Calculated properties

ordered InP0.25As0.75(110) (space group Pmn21), 8.3 Å thick by PBEsol → calculated band gap 0.77 eV
LuNiAl2 (space group Cmcm), (110) surface, 11.1 Å film by v2-sregTM → calculated band gap 0.00 eV
FeRh4Si2(0001) (space group R-3m), 13.3 Å thick by HSE06 → calculated band gap 0.00 eV
MgBe2Te3(010) (space group Cc), 18.9 Å thick by PBEsol+D3(BJ) → calculated band gap 1.93 eV
CaMg5ZnCu (space group Imm2) by PBEsol → calculated band gap 0.00 eV
SrCu2As2, (100)-cut slab, ~11 Å thick, indexed on the ordered crystal's axes, outermost Cu replaced by Pd by HISS → calculated band gap 0.00 eV
trinickel aluminide(100) (space group Pmmn), 8.1 Å thick by PBEsol → calculated band gap 0.00 eV [lab value: bulk Ni3Al (phase not stated): band gap 0 eV (metallic, no gap)]
MgVGe (space group P4/nmm) by TASK → calculated band gap 0.00 eV
In3Al2Ga2P2As5 (space group Cm) by LDA → calculated band gap 0.45 eV
Y6CoBr10(001) (space group P-1), 8.4 Å thick by HISS → calculated band gap 1.03 eV
Ti2TaP (space group Cmcm) by rev-vdW-DF2 → calculated band gap 0.00 eV
Zr6PdIn (space group I4/mmm) by WC → calculated band gap 0.00 eV